First-principles data

## LaYAl2O6 (P4/mmm)
evGW0@r2SCAN results
theoretical energy band gap: 4.96 eV

## InAgS (R-3m)
HSE06 results
theoretical energy band gap: 0.00 eV

## CuGe4 (P3121)
BEEF-vdW results
theoretical energy band gap: 0.00 eV

## SrPbGe2O6 (Fm-3m), +1.5% uniaxial strain along [111]
rSCAN results
theoretical energy band gap: 0.37 eV

## Cd3Be2STe4 (Cm)
HSE12s results
theoretical energy band gap: 2.05 eV

## C22H17N (C2), under an applied pressure of 4 GPa
TPSSh results
theoretical energy band gap: 3.37 eV

## Zn3SeTe2 (Cc)
r2SCAN results
theoretical energy band gap: 1.70 eV

## Mg4ZnS4Se (R3m)
r2SCAN+rVV10 results
theoretical energy band gap: 2.79 eV

## BaTa2Se2S4 (Cm), under an applied pressure of 1 GPa
evGW0@r2SCAN results
theoretical energy band gap: 2.04 eV

## Li2Ba2BiSb (Imma), biaxial ε∥ = -1%, (001) plane
evGW@r2SCAN results
theoretical energy band gap: 0.73 eV

## B20 CrGe (P213), -3% biaxial strain in (001), no Poisson relaxation
PBEsol results
theoretical energy band gap: 0.00 eV

## Pb2HgSTeSe (Cm)
r2SCANh results
theoretical energy band gap: 0.82 eV